optB86b-vdW gives RuAl2 (space group Fddd) (-2% biaxial strain in the (001) plane) a V/N of 13.5 A^3/atom.
r2SCAN+D3(BJ) gives C2H2N2S (space group Pnma) a V/N of 14.0 A^3/atom.
MACE-MPA-0 (machine-learned potential) predicts that La3ScTi5Ga6 (space group F222) has a minimum optical phonon frequency ω_min at the Γ point (imaginary modes negative) of 17.44 1/cm.
HSE06 gives Ti2SiMoC4 (space group P3m1) ((0001) plane strained biaxially by -2%) a calculated band gap of 0.00 eV.
PET-OMat-S (machine-learned potential) gives Pb3Cd5S8 (space group P3m1) a formation energy per atom of -0.53 eV per atom.
r²SCAN predicts that Ni2Au4Cu3Sn3 (space group P3m1) has a V/N of 16.9 A^3/atom.
r²SCAN gives Li2PbSnS2Se2 (space group P2) ((001) plane strained biaxially by -1.5%) an E_strained − E_unstrained of 0.957 meV/atom and an average in-plane stress (tensile positive) of -0.277 GPa.
r²SCAN gives Ga4AlP3As2 (space group Imm2) a V/N of 21.3 A^3/atom.
GGA-PBEsol gives Nb5Cu2 (space group I4/mmm) a V/N of 15.9 A^3/atom.
vdW-DF2 predicts that Cr2MoVN4 (space group P-6m2) has a V/N of 9.4 A^3/atom.
GFN1-xTB (tight binding) gives Al2PAs (space group R3m) (-0.8% biaxial strain in the (10-10) plane) an E_strained − E_unstrained of 1.097 meV/atom and an average in-plane stress (tensile positive) of -1.032 GPa.
HSE06+D3(BJ) gives silicon disulfide (SiS2) (space group I4/mcm) a calculated Eg^dir of 3.853 eV and a median of the energy distribution of optical transitions of 8.448 eV.